Calculated properties

Within rev-vdW-DF2, Si-terminated TaSi₂(101̄2) with an adlayer of CHC (simulation cell of 1.53 nm² in the surface plane) is found to have a work function (4.6 per nm²) of 4.31 eV and a mean Bader charge per adsorbate (4.6 per nm²) of -2.21 e.
free-standing pristine graphene was studied in r2SCAN+rVV10, where its work function equals 4.26 eV.
Within rev-vdW-DF2, an adlayer of N(CH3)3 on Mo(110) (1.12 nm² cell) is found to have a work function (3.6 per nm²) of 2.55 eV and a mean Bader charge per adsorbate (3.6 per nm²) of -0.09 e.
adsorbed layer of Br atoms on Hf/N-terminated HfN(100) (simulation cell of 1.03 nm² in the surface plane) was studied in rev-vdW-DF2 (remark: a forced packing, past saturation; the program warned about an electronic state), where its work function (9.7 per nm²) equals 5.22 eV and its mean Bader charge per adsorbate (9.7 per nm²) equals -0.53 e.
A substrate-free layer, 0.65 nm thick, parallel to the (100) plane of titanium monosilicide (space group Pnma, no. 62) (atomic layers: 8, termination: Ti on Si (both surfaces), as-cut outer layer spacing: 0.86 Å) was studied in RPBE on rescaled r2SCAN geometries (remark: this method missed its lab check on elements' work functions), where its work function equals 2.88 eV.
one Fe atom on free-standing graphene with a divacancy whose 4 rim atoms are replaced by N and O in turn (where it lands, in a periodic sheet of 70 atoms) was studied in r2SCAN+rVV10, where its work function (on the atom's side) equals 3.75 eV.
one Pt atom on a free-standing graphene membrane with a H-terminated nanopore made by removing one six-membered ring, with 6 rim atoms bearing one H each (landing site, 72 atoms in the sheet supercell) was studied in r2SCAN+rVV10, where its work function (on the atom's side) equals 4.19 eV.
Within rev-vdW-DF2, Al-terminated Al₃Ta(110) with an adlayer of NH₂ (simulation cell of 1.4 nm² in the surface plane) (remark: the surface itself rearranges) is found to have a work function (8.6 per nm²) of 2.52 eV, a work function (11.5 per nm²) of 2.51 eV, a mean Bader charge per adsorbate (11.5 per nm²) of -0.90 e, a work function (12.9 per nm²) of 2.69 eV and a mean Bader charge per adsorbate (12.9 per nm²) of -0.88 e.
an adlayer of N(CH3)3 on Al-terminated Ni2Al3(10-11) (1.21 nm² cell) was studied in rev-vdW-DF2, where its work function (0.8 per nm²) equals 2.99 eV, its mean Bader charge per adsorbate (0.8 per nm²) equals -0.15 e, its work function (1.7 per nm²) equals 2.41 eV, its mean Bader charge per adsorbate (1.7 per nm²) equals -0.18 e, its work function (2.5 per nm²) equals 2.00 eV and its mean Bader charge per adsorbate (2.5 per nm²) equals -0.19 e.
Within r2SCAN+rVV10, an inhibitor layer of butanal (bound by butanal → C4H7O* + ½ H2) on bare Co(0001) slab (1.47 nm² periodic slab, molecular surface concentration 0.7 nm⁻²) is found to have a work function of 4.62 eV.
a PhEt overlayer on Ru(0001) (1.59 nm² cell, PhEt: ethylbenzene) was studied in rev-vdW-DF2 (remark: a forced packing, past saturation), where its work function (3.1 per nm²) equals 3.32 eV and its mean Bader charge per adsorbate (3.1 per nm²) equals -0.30 e.
Within RPBE on rescaled PBEsol geometries, a free-standing 1.11 nm thick (110) film of Pt (space group Fm-3m) (8 atomic layers) (remark: this method missed its lab check on elements' work functions) is found to have a work function of 5.11 eV.